formula & space group & system & functional & density of states within about 0.2 eV of the Fermi level [states/eV per atom] \\
\hline
CGaHf2 & #194 & - & BEEF-vdW & 0.299 \\
Ga2NiSc & #63 & (001) slab, 9.6 Å film & DFT-r2SCAN & 0.568 \\
InGeTe2 & R-3m & (11-20) surface, 8.5 Å film & DFT-r2SCAN & 0.219 \\
GeIrMg & #129 & (100) slab, 10.2 Å film & BLYP & 0.422 \\